a shorted capacitor of polar (Pca21) Hf0.5Zr0.5O2 (111) between Ru(0001) electrodes, 6 cation planes thick, ordered alloy, hcp Ru strained to fit the film, abrupt single-domain model, polarization counted from cubic fluorite, with 1 O removed for each outermost cation at its top interface, polarized away from the top interface, at the interface that the polarization points toward by r2SCAN+rVV10 (remark: not checked against measurements) → areal density of contacts from the film's O to the electrode's Ru 6.6 per nm², shortest length of contacts from the film's O to the electrode's Ru 2.04 Å, mean length of contacts from the film's O to the electrode's Ru 2.09 Å, areal density of contacts from the film's Zr to the electrode's Ru 17.7 per nm², shortest length of contacts from the film's Zr to the electrode's Ru 2.94 Å, mean length of contacts from the film's Zr to the electrode's Ru 3.39 Å
shorted PbTiO3 FeCAP (P4mm phase, (001) orientation) with RuO2-terminated SrRuO3(001) on both sides, 13 cation planes thick, ending in PbO, cubic perovskite SrRuO3 strained to fit the film, abrupt single-domain model, at the interface that the polarization points away from by r2SCAN+rVV10 (remark: not checked against measurements) → areal density of contacts from the film's O to the electrode's Ru 6.6 per nm², shortest length of contacts from the film's O to the electrode's Ru 1.95 Å, mean length of contacts from the film's O to the electrode's Ru 1.95 Å